Task: estimate the HSE06+D3 result for wurtzite-derived Zn2PN3.
Answer: theoretical min. direct gap 5.15 eV, ρ 5.52 g/cm^3 and E_hull (compound itself excluded from the hull) -203 meV atom⁻¹